Within r²SCAN+rVV10, interstitial Mn in zinc-blende InP (space group F-43m) is found to have a minimum Mn–P interatomic distance in charge state +2 of 2.50 Å and a minimum Mn–P interatomic distance in charge state +1 of 2.42 Å.